Simulation summary

Sr2CaLa [P4mm]; DFT (r2SCAN); average volume of strontium atoms by Bader partitioning 43.2 Å³; average volume of calcium atoms by Bader partitioning 37.6 Å³; average volume of lanthanum atoms by Bader partitioning 69.5 Å³